Simulation summary

an O vacancy near the Al₂O₃/In-terminated InP(001) interface (3.3 Å into the amorphous Al2O3 from interface 2, the lower cation-terminated (001) face of InP against Al2O3, at a site bonded to 3 Al) was studied in HISS (remark: one site in one model; a metastable level in HSE06; the same calculation in HSE06 missed its lab check), where its ε(+1/0) − E_VBM, InP equals 1.26 eV. Within r²SCAN+rVV10, the reaction H2O → OH* + H* (dissociative adsorption) on adsorbate-free InP(110) (1.47 nm² surface cell) is found to have a ZPE correction to the activation barrier, relative to the adsorbed state of -0.12 eV, a ZPE contribution to the saddle-point energy relative to the separated reactants of -0.03 eV, a zero-point vibrational energy (ZPVE) correction to the adsorption energy of the reactant before it reacts of 0.09 eV and a difference in zero-point energy between the product and the separated reactants (product minus reactants) of -0.01 eV. Within r²SCAN+rVV10//rev-vdW-DF2, the reaction Co(acac)3* → Co(CH3C(O)CC(CH3)O)(acac)2* + H* on Co/Si-terminated CoSi2(110) (acac: acetylacetonate) (remark: the same calculation in rev-vdW-DF2 missed its lab check) is found to have an energy barrier for the surface reaction from the adsorbed initial state of 0.66 eV and an ETS relative to the gas-phase reactant of -1.87 eV. ZrF₄* scission to ZrF₃* + F* on Si-terminated ZrSi₂ (021) (axis convention c < a < b) was studied in RPBE//rev-vdW-DF2 (remark: an earlier saddle may be higher; only an estimate, as no saddle converged; the reactant is unbound in this method, so this means little; the top lies below the separated reactants or products), where its energy barrier for the surface reaction from the adsorbed initial state equals -0.10 eV. The complex formed by a vacancy on the Al sublattice and an Y-on-Al substitution in aluminum nitride (charge 0, spin 3/2, about Cs symmetry, nucleus: N with 2 Al at 1.82 Å and 1 Y at 2.16 Å, 3.29 Å from the atom with the most spin) was studied in HSE06 hybrid DFT, where its a_iso(¹⁴N) equals 7.93 MHz, its nitrogen-14 anisotropic hyperfine parameter (A∥ − a)/2 equals 11.6 MHz, its quadrupolar coupling constant CQ for nitrogen-14 equals 6.22 MHz, its η equals 0.37, its Voronoi spin population of the atom equals 0.787 electrons and its s contribution to the site's PAW-sphere spin magnetisation equals 0.018 electrons. An O atom (bonded to 2 In, 1 Ga and 1 Zn at 1.84 to 2.39 Å) in amorphous 2:1:3 indium-gallium-zinc oxide (quenched sample no. 7, free of defects) was studied in r2SCAN meta-GGA (remark: such values missed their lab check; a learned potential made the glass), where its ¹⁷O quadrupolar coupling constant C_Q equals -3.83 MHz and its quadrupole asymmetry parameter η equals 0.75. Within DFT (PBEsol), Al diffusion along the Σ7 (111) twist grain boundary in fcc Cu (remark: the same calculation in r2SCAN missed its lab check) is found to have a segregation energy from the Cu lattice interior, most stable bulk site as reference (negative = stable segregation) of -0.08 eV. Within rev-vdW-DF2, the reaction Si3H8* → SiH3SiHSiH3* + H* on Si-terminated tetragonal WSi2(112) precovered with 8.0 Cl per nm² (1.24 nm² cell) (remark: this method missed its lab check on clean surfaces' barriers; the layer has a lower arrangement that the search missed; the surface itself rearranges; counts from the reactant's rearranged layer; the top may be too high, as its layer is in a higher form than the reactant's; may include a further rebuilding of the surface) is found to have an ETS relative to the gas-phase reactant of 1.09 eV and a transition-state energy relative to that on the clean surface, both referenced to the gas phase of 1.32 eV. Within r2SCAN meta-GGA, a Ta-on-Nb substitution in niobium nitride (Nb₄N₃) (space group I4/mmm, no. 139) (most favorable crystallographically distinct site) is found to have a Bader charge on Ta of 1.30 e, an atomic magnetic moment of tantalum of 0 μ_B, an Ω_rel of -0.3 Å³ and a shortest Ta-N interatomic distance of 2.13 Å. Within DFT (PBEsol), He migration by the interstitial mechanism in zinc-blende GaP (space group F-43m) (path: the lowest for long-range travel, charge 0) (remark: not checked against measurements) is found to have a migration barrier Em of 0.70 eV, an activation volume for migration (positive when the barrier increases with pressure) of 2.4 Å³, a ∂Em/∂ε_biax in the (001) plane, tensile strain positive of -14 meV/%, a min. dE_m/dε over orientations (uniaxial stress ∥ [110], tensile ε > 0) of -25 meV/% and a (∂Em/∂ε)_max over orientations, uniaxial stress along [110], tension positive of 11 meV/%. The ligand transfer O* + BF3 → O-BF2* + F*, which hands F to a top Al atom (originally bonded to 3 O) on bare (0001) surface of α-Al₂O₃ (1.37 nm² surface cell) was studied in r²SCAN+rVV10 (remark: not checked against measurements; other bonds change too), where its activation energy of the reverse reaction equals 0.82 eV. The reaction B-O-H* + TiCl4 → B-O-TiCl3* + HCl (next cycle's ligand exchange; following O-H* + BCl3 → O-BCl2* + HCl and then O-BCl2* + H2O → O-BCl(OH)* + HCl and then O-BCl(OH)* + H2O → O-B(OH)2* + HCl; the grafted B is bonded to one O of the surface) on α-cristobalite SiO2(101) with 4.9 single silanols per nm² (1.63 nm² cell) was studied in HSE06-D3(BJ)//r²SCAN+rVV10 (remark: not checked against measurements), where its reactant Ead (negative for exothermic adsorption) equals -0.71 eV, its energy of reaction ΔEr (reactants and products both separated) equals 0.18 eV, its reaction energy from separated reactants to separated products at the most favorable site found equals -0.11 eV, its relative energy of the adsorbed product state before desorption (separated reactants = 0) equals -0.14 eV and its energy of desorption of the volatile reaction product equals 0.32 eV. Pt(CO)(ads) on Pt(111) was studied in RPBE//rev-vdW-DF2 (remark: the same calculation in rev-vdW-DF2 missed its lab check), where its energy of formation from Pt(s), CH₄(g), H₂O(g) and H₂(g) equals 1.79 eV. the aqueous cleavage of the Hf-O bond of HfF3-OSi(OH)3 (a cluster model of a silicate of Hf) by H3PO4 (3 further explicit waters, etchant at 1 mol/L, a path on which the metal first binds the new group) was studied in r²SCAN-D4/SMD//B3LYP-D4 (remark: this method missed its lab check; the change with temperature is unreliable; the metal has fewer neighbors than in many solids, so may react far more easily than its film; the metal may hold too few waters; ωB97M-V's barriers on metals are below measured ones; forms with a further bridge, which can be much lower, were left out), where its per-bond log10 TST rate (rate in s⁻¹) for 1 M etchant at T = 80 °C equals 6.8 and its per-bond log10 TST rate (rate in s⁻¹) for 1 M etchant at T = 160 °C equals 7.8. An In-on-Ru substitution in Ru-Al compound Ru₂Al₃ (space group I4/mmm, no. 139) (rich limits from the elemental reference phases or the onset of spontaneous vacancy formation, neglecting secondary compound phases) was studied in optB86b-vdW on r²SCAN geometries (remark: not checked against measurements), where its dissolution energy of In from bulk In (Ru-rich) equals 2.49 eV and its dissolution energy of In from bulk In (Al-rich) equals 0.82 eV. the reaction Me-amd* + H2O* → HMe-amd* + OH* on Co(0001) (HMe-amd: N,N'-dimethylacetamidine, Me-amd: N,N'-dimethylacetamidinate) was studied in RPBE//rev-vdW-DF2 (remark: not checked against measurements), where its energy change of the surface reaction, each species adsorbed on its own equals 0.15 eV. The complex formed by a N-on-O substitution and an Ag-on-Zn substitution in zinc oxide (charge +2, spin 1, about Cs symmetry, nucleus: O with 4 Zn at 1.91 to 2.06 Å, 4.68 Å from the atom with the most spin) was studied in HSE06 hybrid DFT, where its ¹⁷O A-tensor eigenvalue of smallest magnitude equals 1.51 MHz, its intermediate-magnitude principal value of the ¹⁷O hyperfine tensor equals 1.78 MHz, its ¹⁷O principal hyperfine coupling constant (largest in magnitude) equals 3.82 MHz and its core-polarisation term of the isotropic ¹⁷O HFCC equals -0.59 MHz. Within harmonic transition-state theory on RPBE//rev-vdW-DF2, adsorbed Al(CH₃)₂Cl → adsorbed Al(CH₃)₂ + adsorbed Cl on Al/Ni-terminated NiAl(110) bearing 1.2 iPr-dad ligands per nm² (1.64 nm² cell, iPr-dad: 1,4-diisopropyl-1,4-diazabutadiene) (remark: the saddle has no imaginary mode on a rigid slab; may be too fast, as any rise to the separated fragments isn't counted; the reactant is unbound in this method, so this means little) is found to have a log10 kf(200 °C) in s⁻¹ of 11.0, a log10 kf(300 °C) in s⁻¹ of 11.4 and a log10 kf(400 °C) in s⁻¹ of 11.6. H on O's site in monoclinic ZrO2 (space group P21/c) (threefold O site, charge -1) was studied in r2SCAN meta-GGA, where its minimum hydrogen–zirconium separation r_min equals 2.08 Å, its interatomic distance r_H–Zr (2nd nearest Zr) equals 2.10 Å, its H–Zr distance (3rd nearest Zr atom) equals 2.17 Å, its minimum hydrogen–oxygen separation r_min equals 2.48 Å and its interatomic distance r_H–O (2nd nearest O) equals 2.56 Å. Al(CH₃CH(CH₂)CH₃)2/RuAl(110) (Al/Ru-terminated) was studied in r²SCAN+rVV10//rev-vdW-DF2 (remark: the same calculation in rev-vdW-DF2 missed its lab check; the slab's lower magnetic state isn't used), where its formation energy w.r.t. Al(s) + CH₄(g) + H₂(g) equals 3.34 eV. Within PBEsol ΔSCF on r²SCAN geometries, a substitutional Hg impurity in carbon (space group Fd3̄m, no. 227) (charge -2, atom: C with 3 C at 1.48 Å and 1 Hg at 1.94 Å, 1.9 Å from the defect) (remark: such values missed their lab check; one k-point can split like atoms by about 0.3 eV) is found to have a C 1s core-level shift relative to the perfect crystal of -4.01 eV. Within PBE0-D3(BJ)//ωB97X-D3(BJ), the product complex of the gas-phase ligand exchange RhF6 + TiCl4 → RhClF5 + TiCl3F (quartet) (remark: not checked against measurements) is found to have an enthalpy at 298 K with respect to the infinitely separated reactants of -187.3 kJ/mol. Within r2SCAN meta-GGA, a Ga atom (bonded to 5 O; 2.63 Å from the defect) at an O vacancy (charge +2; the missing O was bonded to 2 Ga and 1 Zn; nearest metals Ga at 1.9 Å, Zn at 2.1 Å, Ga at 2.6 Å, Ga at 3.4 Å and Ga at 3.4 Å) in amorphous 1:4:1 indium-gallium-zinc oxide (remark: such values missed their lab check; a learned potential made the glass; includes a lasting rearrangement of the glass) is found to have a C_Q(⁷¹Ga) of 16.0 MHz and a quadrupole asymmetry parameter η of 0.34. A Cr-on-Ti substitution in anatase (titanium dioxide) (charge -1, spin 3/2, about D2d symmetry, nucleus: Cr with 6 O at 1.97 to 1.98 Å, part of the defect and with the most spin) was studied in DD-PBE0 on HSE06 geometries, where its Voronoi spin population of the atom equals 2.764 electrons. Within r2SCAN meta-GGA, amorphous ZrO₂ with one added Co atom (for q = +1, averaged over cells with only the lowest-energy site of each counted) (remark: this method missed its lab check; a learned potential made the glass) is found to have a first-neighbour distance of the Co atom of 1.97 Å. iridium monosilicide (space group Pnma, no. 62) (MnP-type phase, lattice parameters b < a < c, shear deformation in the (100)[010] system with relaxation of the other stresses) was studied in r2SCAN meta-GGA, where its small-strain shear modulus equals 103 GPa. the surface step AlH(CH₃)₂(ads) → AlH(CH₃)(ads) + CH₃(ads) on Al/Ir-terminated IrAl(110) with a preadsorbed CH₃ coverage of 7.8 nm⁻² (surface cell area 1.02 nm²) was studied in harmonic transition-state theory on rev-vdW-DF2 (remark: this method missed its lab check on clean surfaces' barriers; an adsorbed state may be short-lived; the saddle has no imaginary mode on a rigid slab; the surface itself rearranges; the layer rearranges into a higher form than its reference, and a lower one may exist), where its log10 kf(200 °C) in s⁻¹ equals -7.9, its log10 kf(300 °C) in s⁻¹ equals -4.7 and its log10 kf(400 °C) in s⁻¹ equals -2.5. the product complex of the gas-phase silylation MoH2Cp2 + Si2Cl6 → MoH(SiCl3)Cp2 + SiHCl3 (singlet state) was studied in PW6B95-D3(BJ)//ωB97X-D3(BJ) (remark: not checked against measurements), where its enthalpy at 298 K with respect to the infinitely separated reactants equals -121.5 kJ/mol. Within PBEsol ΔSCF on r²SCAN+rVV10 geometries, a Zn atom (bonded to 2 C, and to Hf of the surface) of intact adsorbed ZnEt2 on amorphous HfO2 with 6.7 F per nm² (coverage 0.84 per nm²) (remark: not checked against measurements; one small patch, and a learned potential made the glass; the surface is metastable, as it has a lower form; a bond of the surface opens) is found to have a Zn 2p3/2 core-level shift vs. Zn bonded to 2 C in gas-phase diethylzinc of -0.80 eV. Within RPBE//r²SCAN+rVV10, the reaction HBr(g) → HBr(surface, split or whole) on initially clean α-MoO₃(010) surface after adsorption of 10.8 HBr molecules per nm² (1.29 nm² surface cell) (remark: not checked against measurements; a rebuilt layer, which a real surface needn't reach; the slab may be too thin) is found to have a coverage-averaged reaction energy, 0 → this coverage of -0.01 eV and a mean energy of reaction for raising the coverage from 7.0 per nm² to this value of 0.15 eV. Within rev-vdW-DF2 with HSE06 band edges, a Sn-on-Mg substitution in magnesium aluminate spinel (Δμi = 0 for all elements, relative to the elemental phases) (remark: not checked against measurements) is found to have a defect formation enthalpy with the Fermi energy at midgap of 5.20 eV and an equilibrium charge state for a mid-gap Fermi level of 2 e. A random O atom in amorphous 3:1:1 indium-gallium-zinc oxide (undefected) was studied in LAK with a full core hole on r²SCAN geometries (remark: such values missed their lab check; a learned potential made the glass), where its O K-edge NEXAFS centroid position (528 to 548 eV, broadened by 1 eV, energy axis calibrated on the experimental ZnO peak, mean of the 9 absorbing sites with a first coordination shell of 3 In) equals 538.25 eV, its centroid of the O K-edge X-ray absorption spectrum from 528 to 548 eV, broadened by 1 eV, aligned to the experimental peak of ZnO and averaged over the 9 O sites coordinated by 3 In and 1 Ga equals 538.46 eV, its centroid of the O K-edge X-ray absorption spectrum from 528 to 548 eV, broadened by 1 eV, aligned to the experimental peak of ZnO and averaged over the 5 O sites coordinated by 3 In and 1 Zn equals 538.21 eV and its O K-edge NEXAFS centroid position (528 to 548 eV, broadened by 1 eV, energy axis calibrated on the experimental ZnO peak, mean of the 6 absorbing sites with a first coordination shell of 4 In) equals 538.21 eV.